GGA-PBE predicts that Bi4P4TeS5 in #10 (remark: doubtful: it includes the strain energy of another functional's geometry) has a Bi2P2Te3–Bi2P2S3 mixing energy (R-3m endmembers as reference) of 9.181 meV/atom.